Simulation summary

Si(100)-(2×1), with one OH and one H on each dimer, and every OH on the same side of the row, band of the antisymmetric deformation of CH3 bonded to C (mixed with the scissor of CH2 bonded to C and N; antisymmetric deformation of CH3 bonded to N; 7 modes per cell) at the reacting site after the step O-H* + Hf(NEtMe)4 → O-Hf(NEtMe)3* + HNEtMe, 1.2 nm² cell / DFT-PBEsol (remark: not checked against measurements; the product may have lower forms) / surface-normal component of the infrared intensity per cell 15 km/mol
β-phase Si3N4 (0001) surface with areal densities of 6.0 NH2/nm² and 6.0 NH/nm², band of the wag of SiH2 bonded to I and N (one mode per cell) at the reacting site after the step N-H* + SiH2I2 → N-SiH2I* + HI, 1.5 nm² cell / DFT-PBEsol (remark: not checked against measurements; the product may have lower forms; rough, from few k-points) / sum of the two in-plane components of the infrared intensity per cell 230 km/mol
SiO2(101) (α-cristobalite, 4.9 single silanols/nm²), band of the O-H stretch of OH bonded to Si (2 modes per cell) at the reacting site before the step O-H* + HfCp(NMe2)3 → O-Hf(C5H5)(NMe2)2* + HNMe2, 1.6 nm² cell / r²SCAN+rVV10 (remark: not checked against measurements) / surface-normal component of the infrared intensity per cell 7.8 km/mol